Simulation summary

compound & space group & system & functional & result \\
\hline
NiAs-type TiAs & P63/mmc & (10-11) surface & PBEsol & work function 3.29 eV \\
MgTa2Ru3 & P-3m1 & - & r2SCAN & net magnetic moment 0.00 μB per atom \\